Simulation summary

Crystal  Space group  System  Method  Remark  Result
gas-phase dissociative electron attachment e⁻ + AcOEt → OAc⁻ + C2H5  -  parent molecule: ethyl acetate  CCSD(T)//ωB97X-D3(BJ)  not checked against measurements  E_th (thermochemical, 0 K) 0.57 eV
gallium zinc oxide (amorphous, 1 Ga per 5 Zn)  -  Zn atom (neighbours O at 1.92, 1.95, 1.95 and 2.18 Å; nearest metal Zn at 2.84 Å; 3.42 Å from the defect) at an O vacancy (charge +2; the missing O was bonded to 4 Zn; nearest metals Zn at 2.3 Å, Zn at 2.7 Å, Zn at 2.8 Å, Zn at 3.4 Å and Zn at 3.7 Å)  HSE06 ΔSCF on r²SCAN geometries  not checked against measurements; a learned potential made the glass; without the cell's charged background, about 0.2 eV higher per unit of positive charge  Zn 2p BE shift vs. mean Zn BE of the defect-free film -0.19 eV
gallium zinc oxide (amorphous, 5 Ga per 1 Zn)  -  O atom (bonded to 2 Ga at 1.77 to 1.79 Å), defect-free, quenched sample 2  r2SCAN meta-GGA  such values missed their lab check; a learned potential made the glass  ¹⁷O quadrupolar coupling constant C_Q -5.08 MHz; quadrupole asymmetry parameter η 0.83
F-doped silicon oxide (SiOF) with 7 at.% F (amorphous Si₃₆F₈O₆₈ model)  -  one H2 molecule, at one cell's lowest site, centred 2.97 Å from the nearest atom of the undisturbed glass, closest contact H to F 2.82 Å  PBE0-D3(BJ) on r²SCAN+rVV10 geometries  not checked against measurements; the glass is a bond-switching model  E_sol (vs. free gas, < 0 if bound) -0.14 eV
CHCHCHCH(ads) on hex. MoSi₂(10-11) (Si-term.)  -  -  rev-vdW-DF2  this method missed its lab check  ΔE_form (ref. CH₄(g) and H₂(g)) 3.78 eV
gaseous SnF(NH2)3⁺  -  doublet, cation of: triamidofluorotin  ωB97X-D3(BJ)  -  ZPE 2.097 eV
copper dialuminide  I4/mcm  F-O pair (interstitial F and interstitial O), θ phase structure, 96-site supercell  RPBE on rescaled r²SCAN geometries  not checked against measurements  maximum binding energy among the configurations examined (attraction positive) 0.275 eV
amorphous InGaZnO₄ surface at a coverage of 6.9 OH per nm²  -  Ti atom (bonded to 4 N, and to O of the surface) of intact adsorbed Ti(NMe2)4, coverage 0.86 per nm²  PBEsol ΔSCF on r²SCAN+rVV10 geometries  its lab check passed, but had no case like this; one small patch, and a learned potential made the glass; the surface is metastable, as it has a lower form; its calibration, in a metal, may not carry over; less sure for a transition metal in a compound  Ti 2p3/2 XPS peak position on a binding-energy scale zeroed at the adsorbate-free surface's vacuum level and calibrated with one measured line 460.37 eV
monoclinic HfO₂ of space group P21/c doped with Gd (12.5% of cation sites) and Ce (6.25% of cation sites), compensated by vacancies on 3.12% of O sites  -  stress-free, one quasi-random Hf26Gd4Ce2O62 cell  DFT (PBEsol)  -  average clamped static dielectric constant 19.2; lowest eigenvalue of the clamped static dielectric tensor 17.2; intermediate principal static dielectric constant (strain-clamped) 19.1; highest principal static k value at fixed strain 21.3
the aqueous reaction CH3COOH + SiF2(OH)(OSiH3) → SiF2(OH)(OC(O)(CH3)) + SiH3(OH)  -  undissociated molecules at 1 mol/L in pure water, no explicit solvent  PBE0-D3(BJ)/SMD//B3LYP-D4  checked against only a few measurements  Δ_rG(25 °C) 36.5 kJ mol⁻¹
4H-silicon carbide  -  nearest-neighbor N_C–Hᵢ pair, 4H polytype, charge 0, Cs symmetry, local vibrational mode: the highest of 4  r2SCAN meta-GGA  -  harmonic frequency shift on replacing the defect's hydrogen with deuterium -489.3 cm-1; harmonic frequency ratio r = ω(H)/ω(D) for deuterium substitution of the defect's hydrogen 1.389
SiHCl₃(a) → SiHCl₂(a) + Cl(a) on CoSi₂(110)-Co/Si  -  -  harmonic transition-state theory on optB88-vdW//rev-vdW-DF2  the same calculation in rev-vdW-DF2 missed its lab check on barriers; it probably has a faster way to split  log10(k_1/s⁻¹), forward step, T = 200 °C 7.5; log10(k_1/s⁻¹), forward step, T = 300 °C 8.3; log10(k_1/s⁻¹), forward step, T = 400 °C 8.9; log10 of the reverse rate coefficient in s⁻¹ per surface site at 300 °C, for unit coverages of the reacting species 2.1; common logarithm of the reaction probability per molecule striking the surface from the gas at 300 °C -3.6
aluminum nitride  -  Si_N center, in its lowest form at each charge  r2SCAN meta-GGA  not checked against measurements  minimum principal component of the elastic dipole tensor, charge state -1, Fermi level at the valence band maximum (positive for expansion) 18.2 eV; intermediate principal value of the elastic dipole tensor (positive = expansive) for charge state -1, Fermi level at the VBM 30.5 eV; largest eigenvalue of the defect force-dipole tensor at charge -1, with the Fermi level at the valence band edge (positive when the defect expands the lattice) 30.5 eV
dissociation step *Al(CH₂CHCH₂)(C₂H₅)₂ → *Al(CH₂CHCH₂)(C₂H₅) + *C₂H₅ on the (110) facet of NiAl terminated by both Al and Ni  -  -  optB88-vdW//rev-vdW-DF2  this method puts whole depositions too far uphill  reaction energy at infinite separation of the adsorbed species 0.03 eV
silicon  -  nearest-neighbor V_Si–V_Si pair, charge -1, spin 1/2, about Cs symmetry, nucleus: Si with 4 Si at 2.35 to 2.37 Å, 8.86 Å from the atom with the most spin, mean of 2 alike  r²SCAN on HSE06 geometries  the ground state is unsure; may not be the lowest state of this charge; may be spin-contaminated; not the lowest state that a search found; the isotropic part lacks core polarization  isotropic ²⁹Si hyperfine parameter A_iso 25.6 MHz; ²⁹Si dipolar hyperfine coupling T (A∥ = a_iso + 2T) 3.58 MHz
amorphous mixed oxide of indium, gallium and zinc in the atomic proportions 3:1:1  -  O atom (bonded to 1 In, 2 Ga and 1 Zn at 1.87 to 2.32 Å), defect-free, quenched sample 4  r2SCAN meta-GGA  such values missed their lab check; a learned potential made the glass  ¹⁷O quadrupolar coupling constant C_Q -2.04 MHz; quadrupole asymmetry parameter η 0.85
HF attack on a Si(NH₂)₃-CH₂SiH₃ cluster representing SiCN with Si–C bond rupture in aqueous medium  -  3 further explicit waters, etchant at 1 mol/L, associative path  ωB97M-V/C-PCM//B3LYP-D4  this method missed its lab check  ΔG(separated reactants → reactant complex) at 25 °C 5.8 kJ mol⁻¹; relative Gibbs energy of TS1 (Si-F formation, 25 °C, separated reactants taken as zero) 30.4 kJ mol⁻¹; free-energy difference at 25 °C (first intermediate, an adduct, minus separated reactants) -32.4 kJ mol⁻¹; free energy of the Si–O bond-forming/H-transfer transition state TS2 at 25 °C relative to the reactants at infinite separation 52.1 kJ mol⁻¹; ΔG(separated reactants → adduct Int2) at 25 °C -32.7 kJ mol⁻¹; Gibbs energy of the third transition state relative to the separated reactants (Si-C breaks and H transfer, 25 °C) 79.7 kJ/mol
gas-phase dissociative ionization e⁻ + tBuCHO → (CH3)2CCHO + CH3⁺ + 2 e⁻  -  parent molecule: 2,2-dimethylpropanal  PBE0-D3(BJ)//ωB97X-D3(BJ)  -  E_th (thermochemical, 0 K) 12.95 eV
gold  Fm-3m  Cl_Au center  r2SCAN meta-GGA  -  relaxation volume in a 216-site supercell 5.4 Å^3; nearest defect atom–Au distance 2.98 Å; Q_Bader(Cl), defect atom -0.44 e
Al,Ta-codoped polar orthorhombic Hf₀.₅Zr₀.₅O₂ (Pca2₁) with 6.25% Al and 6.25% Ta on the cation sites  -  stress-free, one quasi-random Hf14Zr14Al2Ta2O64 cell, single domain, axis 1 the long one and 3 along the polarization as counted from fluorite  r2SCAN meta-GGA  not checked against measurements  elastic stiffness constant C11 298 GPa; elastic stiffness constant C22 389 GPa; elastic stiffness constant C33 390 GPa; elastic stiffness constant C23 128 GPa; elastic stiffness constant C13 81 GPa; elastic stiffness constant C12 113 GPa
an isolated pair of neutral Cu and Ag atoms  -  lowest electronic state found, head-on collision, by centre-of-mass energy  scalar-relativistic CCSD(T)  not checked against measurements  distance of closest approach at 1 eV 1.837 Å; distance of closest approach at 3 eV 1.737 Å; distance of closest approach at 10 eV 1.557 Å; distance of closest approach at 30 eV 1.344 Å; distance of closest approach at 100 eV 1.084 Å
monoclinic zirconia  -  Si_Zr center, net spin 1 μB at charge +1 and 0 μB at charge 0, in a metastable form at charge +1  HSE06 + one-dimensional multiphonon theory  the host also self-traps holes; from an extrapolated curve; near or past the s-wave limit, so it only shows fast capture; such values missed their lab check badly, and real capture can be far faster  hole-capture cross section of the 0 charge state at room temperature, direct multiphonon process 5.5e-15 cm²; hole-capture cross section of the 0 charge state at 150 K, direct multiphonon process 5.6e-15 cm²; hole-capture cross section of the 0 charge state at 450 K, direct multiphonon process 5.6e-15 cm²; hole capture coefficient C_p at room temperature by direct multiphonon capture, initial charge state 0 3.5e-08 cm³/s; activation energy of the hole capture cross section near 300 K for charge state 0 0.00 eV
an isolated pair of neutral N and In atoms  -  lowest electronic state found, spin-unrestricted  scalar-relativistic r²SCAN  -  expectation value of S² at a separation of 1.6 Å 2.02; expectation value of S² at a separation of 1.8 Å 2.03; expectation value of S² at a separation of 2 Å 2.05
regular Al-Sn bond near the interface of amorphous Al2O3 on SnO(001)  -  0.7 Å into the SnO from interface 1, total charge 0, reaction: Al-Sn + H2 → Al-H + H-Sn  HISS  one path at one site in one model; not checked against measurements  reverse barrier 0.41 eV
alpha-alumina  -  Ag_Al center  HSE06 hybrid DFT  -  distance between Ag and its nearest neighbor O in the -1 charge state 2.01 Å; Δr(Ag) from the lattice site, q = -1 0.17 Å; distance between Ag and its nearest neighbor O in the -2 charge state 2.06 Å; Δr(Ag) from the lattice site, q = -2 0.52 Å
reaction 3/2 Ru(s) + O3(g) → 3/2 RuO2(s)  -  -  optB88-vdW//rev-vdW-DF2  not checked against measurements  reaction energy from total electronic energies -7.05 eV; thermodynamic driving force as ΔG of reaction at 200 °C, each gas at 1 bar -5.96 eV; thermodynamic driving force as ΔG of reaction at 300 °C, each gas at 1 bar -5.75 eV; thermodynamic driving force as ΔG of reaction at 400 °C, each gas at 1 bar -5.54 eV
adsorbate-free Ag(111) surface  -  ordered monolayer of the phosphonic acid C12H27O3P (R-PO(OH)2 → RPO3H* + ½ H2, R = dodecyl), 4.63 molecules per nm², 1 per cell  rev-vdW-DF2  -  number of gauche defects in the chains 0 per cell; average number of bonds anchoring the adsorbate to the surface 2 per molecule; average O–Ag bond length (molecule–surface) 2.25 Å
layered hexagonal phase of ZnO with a beryllium cation fraction of 4.17%, constrained to stay flat  -  stress-free, one quasi-random Zn46Be2O48 cell  HSE06 on r²SCAN+rVV10 geometries  this method missed its lab check  computed VBM–CBM gap (counting any defect levels) 2.86 eV
amorphous SiO2 with 4.1 OH per nm²  -  N atom (in a molecule with no bond to the surface; bonded to H and 2 C) of intact adsorbed pyrrole, coverage 0.69 per nm²  r²SCAN ΔSCF on r²SCAN+rVV10 geometries  not checked against measurements; one small patch, and a learned potential made the glass; the surface is metastable, as it has a lower form  core-level N 1s binding-energy shift (relative to N bonded to H and 2 C in gaseous pyrrole) -0.09 eV; initial-state part of the N 1s shift (relative to N bonded to H and 2 C in gaseous pyrrole) 0.74 eV; final-state (screening) part of the N 1s shift (relative to N bonded to H and 2 C in gaseous pyrrole) -0.83 eV
gas-phase reaction SiMe3(OiPr) → SiMe2(OiPr) + Me  -  -  a collision-limit estimate on ωB97M-V//PBE0-D3(BJ)  not checked against measurements  log10(k∞,max/s⁻¹) at 200 °C -25.2; log10(k∞,max/s⁻¹) at 300 °C -17.5; log10(k∞,max/s⁻¹) at 400 °C -12.1
C vacancy near the interface of SiO2 on 4H-SiC(11-20)  -  0.8 Å into the 4H-SiC from interface 2, at a site bonded to 1 O + 3 Si  HSE06 hybrid DFT  one site in one model; the defect moves or rebonds away from this site  total spin moment in charge state +1 1 Bohr magnetons; shortest O–Si separation across the vacancy, charge state +1 1.80 Å; Hirshfeld spin population of the most spin-polarized atom, Si, charge state +1 0.52 Bohr magnetons
Cl-for-O substitution in amorphous Ga-Zn oxide with 2 Ga to every 1 Zn  -  charge +1, as a chloride ion, with Cl bonded to Ga at 2.30 Å, Ga at 2.36 Å, Ga at 2.48 Å  r2SCAN meta-GGA  a learned potential made the glass  largest harmonic vibrational wavenumber with only the defect atoms free to move 335 cm-1; AIM charge q(Cl) of that atom -0.62 e